Computed values

| formula | symmetry | system | experimental value | functional | remark | enthalpy of formation [eV atom⁻¹] |
|---|---|---|---|---|---|---|
| YOs3AlSi | P63/mmc | - | - | GGA-PBE | - | -0.33 |
| ordered Cd0.5Hg0.5S | R3m, #160 | - | - | rSCAN | doubtful: it includes the strain energy of another functional's geometry | -0.49 |
| Bi4Sr3 | Fdd2, #43 | - | - | GGA-PBEsol | - | -0.74 |
| MnPt2Se3 | P-3m1, #164 | - | - | GGA-PBEsol | - | -0.23 |
| Si2CO6 | C2 | - | - | GGA-PBE | - | -2.12 |
| InS | I4/mcm, #140 | - | InS (Pnnm): formation enthalpy -138.1 kJ/mol (298.15 K) | GGA-PBE | - | -0.48 |
| Nb3Sn3C4Ge2 | P3m1, #156 | - | - | MACE-MPA-0 (machine-learned potential) | doubtful: it includes the strain energy of another functional's geometry | 0.44 |
| Cd6SnSeTe6 | Cm, #8 | - | - | r²SCAN | doubtful: it includes the strain energy of another functional's geometry | -0.41 |
| Mg4S2SeTe | Imma, #74 | ordered, space group Imma, 62% unlike pairs | - | GGA-PBE | - | -1.21 |
| ordered Sn0.5Ge0.5 | P63mc, #186 | - | - | GGA-PBE | - | 0.04 |
| BeNaAs | P63/mmc, #194 | - | - | GGA-PBE | - | -0.39 |
| La7Pd3 | P63mc | - | - | GGA-PBE | - | -0.51 |
| WTaSe2Te2 | P-6m2 | - | - | rev-vdW-DF2 | - | -0.43 |
| In4Te2SeS | P3m1 | - | - | SevenNet-l3i5+D3(BJ) (machine-learned potential) | - | -0.39 |
| ReSnSeTe3 | P3m1, #156 | - | - | r2SCAN+rVV10 | doubtful: it includes the strain energy of another functional's geometry | 0.07 |
| Ag4CdSb2 | R-3m, #166 | - | - | GGA-PBE | - | 0.07 |